DFT results

[r²SCAN+U] CuO6Ru2 in C2: volume = 10.1 Å³ per atom
[DFT-r2SCAN] LaNaO8Tc2 in I-4: hole mass (in the ab plane) = 11 m_e, hole mass (along c) = 49 m_e